DFT-HSE06 gives a neutral Fe-on-Co antisite (next to 2 Co, 2 Fe, 2 Mn and 6 Ni) in Co3 Fe2 Mn1 Ni6 (space group #10) (24-atom host supercell) (remark: doubtful: the run may have ended in a false, metastable or unconverged electronic or spin state) a density of states within about 0.4 eV of the Fermi energy of 0.274 states/eV per atom, a spin polarisation near the Fermi level of -24.23 % and a net spin magnetic moment per cell of 40.5 μB.

vdW-DF predicts that Ag1 Cu1 Mn4 Pt2 (space group #21) (remark: not the ground state) has a density of states within about 0.4 eV of the Fermi energy of 0.648 states/eV per atom, a spin polarisation near the Fermi level of -39.59 % and a max. atomic spin moment m$_{s}$ of 3.790 μB.

r2SCAN+SOC predicts that a substitutional Pd impurity at the Pt site (next to 3 Ge, 5 Pt and 2 Si) in ordered Pt$_{3}$Ge$_{1.5}$Si$_{0.5}$ (space group #12) (1-in-18 replacement) has a density of states within about 0.4 eV of the Fermi energy of 0.342 states/eV per atom.

BEEF-vdW predicts that Ba2 Ge3 In1 Zn4 (space group #115) has a density of states within about 0.4 eV of the Fermi energy of 0.288 states/eV per atom.

rVV10 gives a substitutional O impurity at the F site (site 5 of 6) in As2 Au1 F12 (space group #2) (1-in-24 replacement) a density of states within about 0.4 eV of the Fermi energy of 0.105 states/eV per atom.

DFT-HSE06 gives a neutral missing Pd atom (site 1 of 4) in Cr2 Pd9 Sb1 (space group #123) (24-atom host supercell) a density of states within about 0.4 eV of the Fermi energy of 0.451 states/eV per atom, a spin polarisation near the Fermi level of 13.85 %, a net spin magnetic moment per cell of 14.47 μB and a max. atomic spin moment m$_{s}$ of 3.606 μB.

DFT-r2SCAN predicts that Ca substituting for Mg (next to 3 Ni and 5 Rh) in Mg4Rh3Ni (space group R-3m) (1 in 16) has a density of states within about 0.4 eV of the Fermi energy of 0.517 states/eV per atom.

DFT-PBEsol predicts that Ba1 Cu1 Si1 (space group #187) has a density of states within about 0.4 eV of the Fermi energy of 0.750 states/eV per atom.